{"compound": "CsMn2SnBr8", "space_group": "P-3", "method": "r2SCAN+U+rVV10", "magnetisation [T]": 0.27}